Al3PAs2 in Imm2
functional: r²SCAN
calculated band gap: 1.79 eV

NaAgZnSnS4 in I-4
functional: DD-r²SCANH+SOC
calculated band gap: 2.50 eV

Ga5N2P2As in Imm2
functional: LDA
calculated band gap: 0.38 eV

In3NAs2 in P3m1, +3% uniaxial strain along [0001]
functional: HSE06
calculated band gap: 0.00 eV